{"compound": "MoI₂* + H* → MoI* + HI* on Mo(111)", "method": "r2SCAN+rVV10//rev-vdW-DF2", "remark": "the same calculation in rev-vdW-DF2 missed its lab check; a much lower path may exist; no saddle was found on the path", "energy of the proposed path's top above the separately adsorbed reactants [eV]": 3.06}